Calculated properties

r2SCAN predicts that a Te(I) center (2-fold site) in Cd3SbClI2 in Pm (1 out of 8) (remark: doubtful) has an energy of substitution of 1.5 eV.
HSE06 gives an In(Ga) center in LaAuGa2 in R-3m (1 out of 16) an energy of substitution of 0.4 eV.
AM05 gives a W(Mg) center (3-fold site) in Mg3BN3 in P63/mmc (1 out of 24) (remark: doubtful: it includes the strain energy of another functional's geometry) an energy of substitution of 4.4 eV.
MACE-MPA-0 (machine-learned potential) gives a Zr(Lu) center in LuPtAl in Pnma (1 out of 8) an energy of substitution of 0.5 eV.
HSE06 predicts that a Ge(Mg) center in trirutile MgTa2O6 (1 out of 4) has an energy of substitution of 5.2 eV.
r2SCAN predicts that a Br(S) center (site 6 of 7) in MgZn7S7Se in P3m1 (1 out of 21) has an energy of substitution of 2.3 eV.
HSE06 predicts that a Ba(K) center in Rb2KNbO4 in I-42m (1 out of 4) (remark: doubtful: it includes the strain energy of another functional's geometry) has an energy of substitution of -0.1 eV.
r2SCAN gives a Pd(Cu) center in Zr4CuAs in P4/mcc (1 out of 4) an energy of substitution of -1.1 eV.
r2SCAN+rVV10 predicts that an Al(Ga) center in Hf4AuGaN2 in P-6m2 (1 out of 4) has an energy of substitution of 0.3 eV.
HSE06 gives Eu substituting for Ba in BaPtGaSn2 in I4mm (1 in 5) an energy of substitution of 0.2 eV.
WC predicts that a Ba(Ca) center in CaPdBN in P4/nmm (1 out of 16) (remark: doubtful: it includes the strain energy of another functional's geometry) has an energy of substitution of 1.1 eV.
r2SCAN+rVV10 gives a Bi(Pb) center in Sr2CaPbSe4 in P2/m (1 out of 4) an energy of substitution of 2.1 eV.